Q: What does rev-vdW-DF2//r²SCAN+rVV10 give for the reaction O-H* + HfCpCl3 → O-HfCl3* + CpH (HfCpCl3 = trichloro(cyclopentadienyl)hafnium) on amorphous SiO2 film surface with an areal OH density of 4.1/nm² (supercell area of 1.45 nm²) (remark: r2SCAN+rVV10 missed its lab check on barriers; one patch of a glass that a learned potential made; the adsorbed and transition states count from slightly different forms of the surface; the reference surface relaxed to a lower form; the slab has a lower form)?
A: The activation energy from the adsorbed state is 1.02 eV.

Task: estimate the rev-vdW-DF2//r²SCAN+rVV10 result for the etch step (*Si)2(*SiF)SiF + HF(g) → (*Si)(*SiF)SiF2 + *SiH (HF breaking the Si-Si back bond; doped with As; As in place of a subsurface Si, two bonds from the site) on Si(100)-(2×1), with one F on each dimer atom (1.18 nm² cell) (remark: r2SCAN+rVV10 missed its lab check on barriers; a state is metallic, and so sensitive to the k-mesh; for very heavy doping, and the dopant's effect is uncertain by about 0.1 eV).
Answer: activation barrier relative to the adsorbed reactants 1.54 eV, ΔETS vs. isolated reactants 1.17 eV and reverse barrier 1.78 eV